DFT results

Al8Mo3 (C2/m, No. 12), N_i defect, unit cell angle β = 101° | RPBE (remark: not checked against measurements) | formation energy relative to that of N's most stable site (extreme Al-rich limit, where a native defect costs no energy): 0.24 eV